| formula | functional | remark | activation barrier from the adsorbed reactant [eV] |
|---|---|---|---|
| dissociation of adsorbed CHCHNH$_2$ into adsorbed CHCHNH and H on the Al/Ni-terminated NiAl(110) surface | optB88-vdW//rev-vdW-DF2 | the same calculation in rev-vdW-DF2 missed its lab check | 0.62 |